Simulation summary

r2SCAN gives a Ga atom (bonded to 6 O; 4.00 Å from the defect) at an O vacancy holding one H (charge +1; as H on metal; the missing O was bonded to 2 In and 1 Zn; nearest metals In at 1.8 Å, Zn at 1.9 Å, In at 2.1 Å, In at 3.3 Å and Zn at 3.4 Å) in amorphous In-Ga-Zn oxide (In:Ga:Zn = 3:1:1) (remark: such values missed their lab check; a learned potential made the glass; includes a lasting rearrangement of the glass) a quadrupole coupling C_Q of ⁷¹Ga of -26.0 MHz and a field-gradient asymmetry η of 0.05.
r²SCAN-D4//ωB97X-D3(BJ) gives the gas-phase dissociative ionization e⁻ + InFI2 → InI2 + F⁺ + 2 e⁻ (remark: not checked against measurements) a thermochemical threshold energy at 0 K of 21.92 eV.
r2SCAN predicts that Br on C's site in C [Fd-3m] (remark: the spin is unsure) has a local moment on the Br atom (charge 0, in its PAW sphere) of 0.19 μB and a local moment on the Br atom (charge -1, in its PAW sphere) of 0.36 μB.
rev-vdW-DF2 predicts that Al-to-Sc ligand transfer on Al/Sc-terminated Al<sub>3</sub>Sc(111) (Al(CH<sub>3</sub>CH(CH<sub>2</sub>)CH<sub>3</sub>)3Cl* + ScCl<sub>2</sub>* → Al(CH<sub>3</sub>CH(CH<sub>2</sub>)CH<sub>3</sub>)2Cl* + Sc(CH<sub>3</sub>CH(CH<sub>2</sub>)CH<sub>3</sub>)Cl<sub>2</sub>*) (remark: the saddle is only one stage's, and another may be higher; DFT didn't follow the whole path) has a Al-C distance in the transition state (breaking bond) of 2.70 Å, a C-Sc distance in the transition state (forming bond) of 2.43 Å, a magnitude of the transition state's imaginary frequency (rigid slab) of 54 cm-1, a net Bader charge on the adsorbate in the transition state of -0.73 e and a zero-point correction to the forward barrier of -0.02 eV.
r²SCAN+rVV10 predicts that Ta/N co-substituted tetragonal Hf<sub>0.5</sub>Zr<sub>0.5</sub>O<sub>2</sub> of space group P42/nmc, with Ta on 6.25% of cation sites and N on 3.12% of anion sites (unstressed, disorder represented by a single Hf<sub>15</sub>Zr<sub>15</sub>Ta<sub>2</sub>O<sub>62</sub>N<sub>2</sub> quasirandom cell) (remark: this method missed its lab check) has an energy relative to the polar Pca21 phase of 51.4 meV per formula unit.
r²SCAN+rVV10 gives a van der Waals stack of 4 WS<sub>2</sub> monolayers arranged as AbA/BcB/CbC/BcB (stacking written from the bottom layer up, anion sites capitalized) (remark: not checked against measurements) a computed band gap of 1.29 eV.
r2SCAN predicts that an O atom (bonded to 1 In, 1 Ga and 1 Zn; 3.50 Å from the defect) at an O vacancy (charge 0; the missing O was bonded to 2 In, 1 Ga and 1 Zn; nearest metals Zn at 1.8 Å, Ga at 1.9 Å, In at 2.6 Å, In at 2.6 Å and Ga at 3.3 Å) in amorphous InGaZnO4 of low density (4.75 g/cm³) (remark: such values missed their lab check; a learned potential made the glass) has a quadrupole coupling C_Q of ¹⁷O of 4.30 MHz and a field-gradient asymmetry η of 0.75.
r2SCAN predicts that a near-interface hydrogen interstitial in Al<sub>2</sub>O<sub>3</sub>/4H-SiC(0001) (5.2 Å into the 4H-SiC from interface 1, the Si face, (0001), of 4H-SiC against Al2O3, bonded to 1 C + 1 Si at charge +1, bonded to 4 Si at charge -1) (remark: one site in one model; a metastable level in HSE06; the same calculation in HSE06 missed its lab check) has a transition level above valence band of 4H-SiC (+1/0) of 2.00 eV and a transition level above valence band of 4H-SiC (0/-1) of 0.76 eV.
r²SCAN ΔSCF on r²SCAN+rVV10 geometries predicts that an I atom (bonded to 2 Ni of the surface; one of 2 alike) of intact adsorbed SiH2I2 on bare NiAl(110) (coverage 1.08 per nm²) (remark: not checked against measurements; partly dissociated, with a bond stretched by over 18%) has a core-level I 3d5/2 binding-energy shift (relative to I bonded to Si in gaseous SiH2I2, after adding the adsorbate-free surface's work function) of -1.78 eV, an initial-state part of the I 3d5/2 shift (relative to I bonded to Si in gaseous SiH2I2, after adding the adsorbate-free surface's work function) of 1.37 eV and a final-state (screening) part of the I 3d5/2 shift (relative to I bonded to Si in gaseous SiH2I2, after adding the adsorbate-free surface's work function) of -3.15 eV.
r²SCAN on r²SCAN+rVV10 geometries predicts that a free-standing (-111) film of 6 cation layers cut from monoclinic (P21/c) ZrO2 (with 2 H2O taken up on each face per 44 Å² cell) (remark: not checked against measurements; sensitive to the arrangement of H) has a magnitude of the difference between its faces' vacuum levels of 0.00 eV.
HSE06 ΔSCF on r²SCAN geometries predicts that a vacancy of O next to a vacancy of O in monoclinic HfO2 [P21/c] (charge -2, on the O site with 4 Hf at 2.14 to 2.25 Å, atom: O with 3 Hf at 2.00 to 2.33 Å, 4.0 Å from the defect) (remark: such values missed their lab check; the ground state's spin is unsure) has a core-level O 1s binding-energy shift (relative to the same site in the perfect crystal) of -0.72 eV and a core-level O 1s binding-energy shift (relative to the mean over O's sites in the perfect crystal) of -0.98 eV.
HSE06 on r²SCAN geometries predicts that a Zn atom (neighbours O at 2.00, 2.02, 2.03 and 2.07 Å; H at 1.69 Å; nearest metal In at 3.03 Å; 1.69 Å from the defect) at interstitial H (charge 0; as H on metal; nearest metals Zn at 1.7 Å, Zn at 1.8 Å, Zn at 2.9 Å, In at 3.1 Å and Zn at 3.2 Å) in a-InZnO (In:Zn = 1:2) (remark: a learned potential made the glass; the isotropic part lacks core polarization; this form is never the stable one in HSE06) has an isotropic ⁶⁷Zn hyperfine coupling of -59.3 MHz, a principal ⁶⁷Zn hyperfine value (smallest in size) of -44.8 MHz, a principal ⁶⁷Zn hyperfine value (middle in size) of -54.1 MHz and a principal ⁶⁷Zn hyperfine value (largest in size) of -79.0 MHz.
a collision-limit estimate on ωB97M-V//PBE0-D3(BJ) gives the gas-phase reaction [ZnH(NEtMe)]2 → 2 ZnH(NEtMe) (remark: not checked against measurements; unsure, as CCSD(T) disagrees) a log10 of an upper bound on the high-pressure rate constant in s⁻¹ (200 °C) of 4.5, a log10 of an upper bound on the high-pressure rate constant in s⁻¹ (300 °C) of 7.2 and a log10 of an upper bound on the high-pressure rate constant in s⁻¹ (400 °C) of 9.0.
optB88-vdW//rev-vdW-DF2 gives the reaction TaCl* + H* → Ta* + HCl* on N-terminated ε-TaN(10-11) (remark: the same calculation in rev-vdW-DF2 missed its lab check; freeing the products takes more than this barrier; only an estimate, as no saddle converged; a reactant or product has no intact minimum) an activation barrier from the separately adsorbed reactants of 3.66 eV.
ωB97X-D3(BJ) predicts that gaseous SiF2(NCO)⁺ (singlet, cation of: difluoro(isocyanato)silicon) has a Si-F distance (center to ligand) of 1.533 Å, a Si-N distance of 1.583 Å, a F-Si-F angle of 115 degrees and a F-Si-N angle of 123 degrees.
RPBE//r²SCAN+rVV10 gives the reaction Mg* + 2 Cl* + NH3(g) → Mg vacancy + MgCl2(NH3)(g) at a top Mg atom (originally bonded to 5 Cl) on MgCl2(10-14) (1.56 nm² cell) (remark: not checked against measurements) an overall reaction energy per atom removed of 0.94 eV.
r2SCAN predicts that a Ga atom (bonded to 5 O; to 4 O without the defect; 2.88 Å from the defect) at interstitial H (charge -1; as H on metal; nearest metals Ga at 1.6 Å, Ga at 2.9 Å, Ga at 3.1 Å, In at 3.2 Å and In at 3.2 Å) in a-InGaZnO (In:Ga:Zn = 1:4:1) (remark: not checked against measurements; a learned potential made the glass; usually not the lowest form at this charge; includes a lasting rearrangement of the glass; without the cell's charged background, about 0.2 eV higher per unit of positive charge; with the core hole its sign may differ) has an initial-state Ga 1s binding-energy shift (relative to its element's mean in the defect-free film) of 0.25 eV and an initial-state Ga 1s binding-energy shift (relative to the same atom without the defect) of 0.04 eV.
rev-vdW-DF2 gives the reaction SiF4* → SiF3* + F* on Si-terminated CoSi2(111) (remark: not checked against measurements) a reaction energy (each species adsorbed separately) of -0.46 eV.
ωB97M-V//ωB97X-D3(BJ) gives the vapor-phase elimination of atomic O from H<sub>2</sub>NO to give NH<sub>2</sub> (remark: not checked against measurements) a bond dissociation energy at 0 K of 3.92 eV.
BEEF-vdW on rev-vdW-DF2 geometries gives an ordered monolayer of the thiol C12H26S (R-SH → RS* + ½ H2, R = dodecyl) on bare TiN(100) (4.48 molecules per nm², 2 per cell) (remark: not checked against measurements) a reaction energy per molecule (from the uncoated surface and the gas, negative if favourable) of -1.61 eV and a work function of the uncoated surface of 3.14 eV.
HSE06 on r²SCAN geometries gives the metal with the most spin at an O vacancy (charge +1) in a-InGaO (In:Ga = 3:1) (remark: not checked against measurements; a learned potential made the glass; this method's Ga and In couplings were 30 to 70% too small in two measured radicals; the isotropic part lacks core polarization; such forms are almost never the stable ones; some sites may ionize in a larger cell) an isotropic ⁶⁹Ga hyperfine coupling (mean over 9 sites where that is Ga) of 1593 MHz, an isotropic ⁶⁹Ga hyperfine coupling (lowest of 9 sites where that is Ga) of 977 MHz, an isotropic ⁶⁹Ga hyperfine coupling (highest of 9 sites where that is Ga) of 2331 MHz and a scatter (1σ) of the isotropic ⁶⁹Ga hyperfine coupling (over 9 sites where that is Ga) of 472 MHz.
dielectric-dependent r²SCAN hybrid on r²SCAN geometries gives interstitial nitrogen atom at a pure-edge Lomer dislocation in Si [Fd-3m] (Burgers vector 1/2⟨110⟩, line along ⟨110⟩, glide plane (001), core structure: 5/7 ring, one defect per 15.4 Å of line) (remark: the same calculation in r2SCAN missed its lab check; the crystal between the cell's cores is strongly sheared) a binding energy to the dislocation (positive if they attract, Fermi level at mid-gap, charge -1 at the core and 0 in the bulk) of 1.88 eV.
HSE06 gives a vacancy of O in HfSiO4 [I41/amd] (in its lowest form at each charge) (remark: the spin is unsure; not checked against measurements) a transition level above the valence band top at a hydrostatic volume change of -1.5% (0/-2) of 6.397 eV, a transition level above the valence band top at a hydrostatic volume change of +1.5% (0/-2) of 6.293 eV, a transition level above the valence band top at -2% biaxial strain in the (001) plane (0/-2) of 6.343 eV, a transition level above the valence band top at +2% biaxial strain in the (001) plane (0/-2) of 6.323 eV, a transition level above the valence band top at -1% strain under uniaxial stress along [100] in the most favourable orientation (0/-2) of 6.343 eV and a transition level above the valence band top at +1% strain under uniaxial stress along [100] in the most favourable orientation (0/-2) of 6.342 eV.
HSE06-D3(BJ)//r²SCAN+rVV10 gives the reaction PH2C(CH3)3(g) → PHC(CH3)3* + H* (dissociative adsorption) at the two atoms of one dimer (bare As and bare As) on clean GaAs(001) with the c(4×4)β reconstruction (central member of a block of dimers, supercell area 1.28 nm²) (remark: not checked against measurements) an adsorption energy before reaction (negative if bound) of -0.68 eV and a reaction energy (from the separated reactants to the product, at the best site found) of -0.74 eV.